First-principles data

Ga4Al3P2As5 (R3m, #160), Fe_Ga (site 3 of 4), 1 in 12 by r²SCAN+rVV10 => total spin magnetic moment of the cell 5 μ_B, largest atomic spin magnetic moment 3.592 μ_B
Sr2Al3Sn (R-3m, #166), Ga_Al, 1 in 12 by r2SCAN meta-GGA => unit cell dimension a 5.794 Å, unit-cell parameter c 15.27 Å, average bond length at the dopant site (6 nearest neighbors) 2.976 Å, ΔV/V (per-atom volumes) -0.099 %
Sr2PAt (R-3m), neutral At-on-Sr antisite, 28-atom cell by WC => total spin magnetic moment of the cell 1 μ_B, largest atomic spin magnetic moment 0.183 μ_B
Mg2Pd3As2 (C2/m, #12), (010) facet, 9.2 Å film by mTASK => work function Φ 3.78 eV
InAl4P4As (R3m), (11-20) surface, 5.9 Å film by HSE06 hybrid DFT => ionization potential (IP) 5.93 eV
Th2Pd2In (P4/mbm, #127) by HSE03 => density of states N(E) averaged over approximately E_F ± 0.2 eV 0.642 states/eV per atom
BaInAuGe2 (I4mm, #107), neutral V_Ge, 25-atom cell, from the pure elements by PET-MAD-S 1.6 (machine-learned potential) => defect formation energy 0.47 eV
Ga3AlP3Sb (Amm2), neutral Al-on-P antisite (next to 4 Ga), 32-atom cell by r²SCAN+D4 => calculated ε(lowest unoccupied) − ε(highest occupied) 0.000 eV
Ca5InSi2 (Fmmm, #69), neutral Ca_In, 32-atom cell, from the pure elements by PET-OMat-S (machine-learned potential) => defect formation energy 2.30 eV
AuAlClBr3, Se_Br (site 2 of 3) in a sheet, 1 in 18 by TASK => total spin magnetic moment of the cell 1 μ_B, largest atomic spin magnetic moment 0.427 μ_B
WO2F2 (Cc, #9), two-dimensional (2D) nanosheet, 2 layers by HSE06 hybrid DFT => calculated direct band gap 4.553 eV
Rb3O4F (I4/mmm, #139), (100) facet, 10.1 Å film by r2SCAN meta-GGA => calculated energy gap 0.00 eV